1. IrPdO4 in Cmmm, under biaxial strain of +2.25% in the (001) plane: hybrid DFT (HSE06) lowest zone-center optical phonon frequency (negative if imaginary) 56.94 cm^-1
2. PbNbP2O8 in C2/m: hybrid DFT (HSE06) lowest zone-center optical phonon frequency (negative if imaginary) -26.98 cm^-1
3. ZrGeO4 in I41/a, under biaxial strain of -1.5% in the (001) plane: DFT (r2SCAN) lowest zone-center optical phonon frequency (negative if imaginary) 167.7 cm^-1
4. MoZr2Se3Te3 in Cm: rVV10 (remark: not the ground state) lowest zone-center optical phonon frequency (negative if imaginary) 58.50 cm^-1
5. wurtzite-stannite MgCu2SiS4, under biaxial strain of +1% in the (001) plane: DFT (r2SCAN) lowest zone-center optical phonon frequency (negative if imaginary) 61.26 cm^-1, average ε∞ 5.991, long-wavelength refractive index n∞ averaged over polarisation directions 2.448
6. TaVCu6Zn4 in I4/mmm, P = 15 GPa: DFT (r2SCAN) lowest zone-center optical phonon frequency (negative if imaginary) 101.4 cm^-1
7. MnPtNi4 in Cmmm, uniaxial strain ∥ [100]: +1.5%: DFT (r2SCAN) lowest zone-center optical phonon frequency (negative if imaginary) 136.0 cm^-1
8. Mg4ZnSe5 in R-3m: MACE-MPA-0 (machine-learned potential) lowest zone-center optical phonon frequency (negative if imaginary) 45.28 cm^-1